bare MgO(100), surface O atom (bonded to 4 Mg, and to Zr of the adsorbate; 0.5 Å above the adsorbate-free surface's top heavy atom) beside intact adsorbed ZrCl4, coverage 0.71 per nm² by r²SCAN+rVV10 (remark: a bond of the surface opens) → O–Mg bond length 2.30 Å, O–Zr(ads) bond length 1.92 Å